DFT results

compound; space group; case; functional; remark; result
monoclinic RuSbTc5; P21/m, #11; -; r2SCAN meta-GGA; -; "mass per unit volume 11.32 g/cm^3; decomposition energy (negative if stable) 172 meV per atom; cohesive energy per atom 5.64 eV/atom; DOS(EF) 0.85 per eV per atom"
monoclinic GeO7V2; P21/c, #14; -; r²SCAN+rVV10; -; "mass per unit volume 4.83 g/cm^3; decomposition energy (negative if stable) 82 meV per atom; cohesive energy per atom 5.63 eV/atom"
tetragonal Ge3W4; I4/mmm, #139; -; r2SCAN meta-GGA; -; "mass per unit volume 14.83 g/cm^3; decomposition energy (negative if stable) 252 meV per atom; cohesive energy per atom 5.96 eV/atom; DOS(EF) 0.74 per eV per atom"
monoclinic InRhRuSb4; Pm, #6; -; r²SCAN+rVV10; -; ΔEf -0.26 eV/atom
ScZrO2; R-3m; -; r2SCAN meta-GGA; -; net spin moment 0.00 μB per atom
rhombohedral NiSi3; R-3m, #166; -; r2SCAN meta-GGA; -; volume 15.8 Å³ per atom
hexagonal C3CrMo3; P63/mmc, #194; -; r2SCAN meta-GGA; -; volume 10.7 Å³ per atom
monoclinic Nb2O7Ru; P21/c, #14; -; r²SCAN+rVV10; -; ΔEf -2.40 eV/atom
Mn2FeGeO6; Pna21; -; r²SCAN+U; -; volume 10.8 Å³ per atom
monoclinic BaO4Ru; P21/c, #14; -; a test of r²SCAN's magnetic order (no splitting calculated); not an altermagnet; mean AM spin splitting at the HSE06 level 0.000 eV
monoclinic Bi2SiTe5; P2/m, #10; -; r²SCAN+rVV10; without spin-orbit coupling; theoretical energy gap 0.45 eV
tetragonal O2PbZr2(103) surface; I4/mmm, #139; -; DFT (PBEsol); -; work function 3.86 eV
orthorhombic NbO3Sc; Pmmn, #59; -; r2SCAN meta-GGA; -; theoretical energy gap 1.57 eV
Cr2Nb3N6; P63/mcm; -; r2SCAN meta-GGA; -; net spin moment 0.32 μB per atom
orthorhombic GdLuO3; Pnma, #62; -; r2SCAN meta-GGA; -; "largest local moment 6.85 μB; saturation magnetization 0.00 T; FM stabilisation energy against the most favourable competing order -1 meV per magnetic atom"
Mn3Zn; P4/mmm; -; r2SCAN meta-GGA; -; volume 14.5 Å³ per atom
monoclinic IrO4Si; P21, #4; -; r2SCAN meta-GGA; -; ΔEf -1.90 eV/atom
orthorhombic AuS3Sb; Pnma, #62; -; r²SCAN+rVV10; -; net spin moment 0.00 μB per atom
rhombohedral molybdenum dinitride (MoN2); R3m, #160; -; r2SCAN meta-GGA; -; "mass per unit volume 5.50 g/cm^3; decomposition energy (negative if stable) 795 meV per atom; DOS(EF) 0.23 per eV per atom"
tetragonal CoHPr; I41/amd, #141; -; r2SCAN meta-GGA; -; energy of the lowest non-altermagnetic order relative to the lowest altermagnetic order -10.6 meV per magnetic atom
trigonal O6Si2Zr(10-11) surface; P-31m, #162; -; r2SCAN meta-GGA; -; surface energy per unit area 1.43 J m⁻²
Mn2GeTaSe6; R-3; -; r²SCAN+rVV10; -; "mass per unit volume 6.11 g/cm^3; decomposition energy (negative if stable) 41 meV per atom; cohesive energy per atom 4.26 eV/atom"
Rh2SiSe5; P-1; -; r²SCAN+rVV10; -; "mass per unit volume 6.40 g/cm^3; decomposition energy (negative if stable) 118 meV per atom; cohesive energy per atom 4.17 eV/atom"
MgZrSnO4; Pnma; -; r²SCAN+rVV10; -; volume 12.5 Å³ per atom
monoclinic GaHfN; Pm, #6; -; r2SCAN meta-GGA; -; "decomposition energy (negative if stable) 59 meV per atom; DOS(EF) 0.16 per eV per atom"
MgBe6C2N2; I4/mmm; -; r2SCAN meta-GGA; -; net spin moment 0.00 μB per atom
monoclinic AsFeSn; P21/m, #11; -; r²SCAN+rVV10; -; volume 18.4 Å³ per atom
triclinic BaCr2O5Pb; P-1, #2; -; r²SCAN+U; -; "mass per unit volume 6.48 g/cm^3; decomposition energy (negative if stable) 67 meV per atom"
rhombohedral bismuth (Bi); R-3c, #167; no spin; r²SCAN+rVV10; -; ΔEf 0.13 eV/atom
trigonal Fe3NaO9Zr2; P-3c1, #165; -; HSE06 hybrid DFT; -; theoretical lowest direct bandgap 3.10 eV
Hg2Te; P3m1; -; r²SCAN+rVV10; -; volume 31.9 Å³ per atom
monoclinic Lu2MgNO5Ta; P21, #4; -; DD-r²SCANH with spin-orbit coupling; -; theoretical energy gap 5.47 eV